First-principles data

1. α-Al<sub>2</sub>O<sub>3</sub>, Ge<sub>Al</sub>-Hf<sub>Al</sub> complex, charge +1, spin 1/2, about C3 symmetry, nucleus: O with 1 Ge at 1.83 Å and 3 Al at 1.88 to 2.05 Å, 1.83 Å from the atom with the most spin, mean of 3 alike: HSE (remark: this charge is never the stable one) net p spin on the atom (in its PAW sphere) 0.050 electrons